When Zr3MoIn2C2 (P3m1) is calculated with HSE06, the density of states within about 0.2 eV of the Fermi level is 0.300 states/eV per atom.
We ran rVV10 on InSbTeSSe (Pm) and found that its volume is 32 Å³ per atom.
We ran PET-OMat-S (machine-learned potential) on Nb3CrMo4 (P4/mmm) (remark: without LO-TO splitting) and found that its highest zone-center phonon is 289 cm⁻¹.
When HfScCu (P4/mmm) is calculated with HSE06, the formation energy is -0.1 eV per atom.
We ran HSE06 on Ti3CoIr2Al6 (Cmmm) and found that its calculated band gap is 0.0 eV.
We ran HSE06 on Ag7P (Fm-3m) (remark: doubtful: it includes the strain energy of another functional's geometry) and found that its formation energy is 0.1 eV per atom.
When NaAlNH (P6_3mc) is calculated with r2SCAN (remark: without LO-TO splitting), the highest zone-center phonon is 1665 cm⁻¹.
When D03 Fe3Al ((001) biaxial strain, ε = +1%) is calculated with PBEsol+DMFT, the largest lasting moment of a d shell in the paramagnet is 2.253 μB and the largest instantaneous moment of a d shell is 2.568 μB.